DFT results

At the r²SCAN+U level, ZnFe6O7 (C2) shows a computed minimum direct band gap of 1.57 eV. At the PBEsol level, SrIn4 (I4/mmm) (wavelength: 633, thickness: 10) shows a metric chroma (C*) of 5, a solar absorptance α<sub>s</sub> (flat surface) of 33 %, a light transmittance τ<sub>v</sub> for a 10-nm-thick layer of 12 % and a photon-energy span of the hyperbolic band of 0.20 eV. According to r2SCAN, orthorhombic NbNiTe<sub>2</sub> (Pmna) has a minimum ħω_p over polarizations of 0.93 eV, a LSPR quality factor −ε′/ε″ (λ = 633 nm) of 0.00, a ratio of the second-largest to the largest principal plasma energy of 0.43 and an average interband ε<sub>2</sub> from 800 to 2500 nm of 11.8. According to PBEsol, cubic LiMgZnAl (F-43m) has a ρ of 3.05 g cm⁻³ and a DOS at the Fermi level of 0.30 per eV per atom. According to r²SCAN+rVV10, BaCuBr3 (Ama2) has a ρ of 5.13 g cm⁻³ and an atomization energy per atom of 3.77 eV per atom. According to r²SCAN with independent particles and HSE06's gap, m-disilver dimolybdate has an independent-particle electronic dielectric constant of 5.51, a ν<sub>d</sub> of 12.0, a polarization anisotropy of the absorption onset of 0.06 eV, a maximum theoretical power conversion efficiency (PCE) of a solar absorber layer 500 nm thick of 2.6 % and an absorption coefficient at 589 nm of 0.00 per μm. According to r²SCAN+rVV10, tetragonal CeNF (P4/nmm) has an enthalpy of formation of -2.88 eV per atom. According to r²SCAN+rVV10, triclinic BaThTe<sub>4</sub> (P-1) has an enthalpy of formation of -1.48 eV per atom. According to r2SCAN, rhombohedral InGeTe<sub>3</sub> (R-3) has a computed minimum direct band gap of 0.97 eV. According to r2SCAN, trigonal AgHg<sub>2</sub>NbF<sub>6</sub> (P-31m) has a transparency bandwidth above the lowest plasmon energy of 0.38 eV, a photon-energy span of the hyperbolic band of 1.62 eV, a metric chroma (C*) of 4, a lightness L* of 73, a CIELAB a* of 1 and a CIELAB yellow-blue coordinate b* of 4. According to r²SCAN+rVV10, 1T-hafnium(IV) telluride (P-3m1) has a LSPR quality factor −ε′/ε″ (λ = 1064 nm) of 0.00, a R(1064 nm) of 47 %, a luminous transmittance in daylight (10 nm film) of 48 % and an absolute reflectance anisotropy between polarizations at 1064 nm of 12 points. According to r2SCAN, KGeSiH (P21/m) has a computed minimum direct band gap of 0.76 eV. At the PBE level, cubic ZrCu<sub>4</sub>Al (F-43m) shows an enthalpy of formation of -0.19 eV per atom. At the the Bethe-Salpeter equation (on r²SCAN's bands) level, Sn2(BO3)Cl (P321) (gap: G0W0) shows a Bethe-Salpeter binding energy E<sub>b</sub> of the first singlet exciton of 0.455 eV, an energy of the first bright exciton relative to the lowest singlet exciton of 0.000 meV, a first bright exciton's total oscillator strength of 5.12 per nm³, an oscillator strength of the first bright exciton along its strongest polarization direction of 7.7 per nm³ and a singlet–triplet energy gap ΔE<sub>ST</sub> of 403.2 meV. At the r²SCAN+rVV10 level, monoclinic K<sub>2</sub>TlCl<sub>3</sub> (C2/m) shows a lowest zone-center optical phonon frequency of 29 cm-1, an ω<sub>max</sub>(Γ) with LO–TO splitting of 204 cm-1 and a polar coupling factor 1/ε(∞) − 1/ε(0) of 0.242. At the phonons alone in r²SCAN, at 300 K level, monoclinic KPd<sub>2</sub>As<sub>2</sub> (C2/m) shows an electron mean free path λ at 300 K (r2SCAN) of 5.8 nm.